DyCuOSe in P4/nmm, ε_biax = -2.25% in the (100) plane by MACE-MPA-0 (machine-learned potential) => energy relative to the unstrained cell 7.743 meV/atom, mean in-plane stress, positive in tension -3.401 GPa
C16H10ZnN4S4 in C2, ε_biax = -1% in the (010) plane by MACE-MPA-0+D3(BJ) (machine-learned potential) (remark: doubtful: it relaxed to a cell whose proportions differ from the given one's by over 8%) => energy relative to the unstrained cell 0.132 meV/atom, mean in-plane stress, positive in tension -0.196 GPa
zincblende HgS, ε_biax = +1.5% in the (001) plane by MACE-MPA-0 (machine-learned potential) => energy relative to the unstrained cell 1.394 meV/atom, mean in-plane stress, positive in tension 0.551 GPa
CeY3Rh4P4 in C2, ε_biax = +2% in the (001) plane by PBEsol => energy relative to the unstrained cell 9.648 meV/atom, mean in-plane stress, positive in tension 4.195 GPa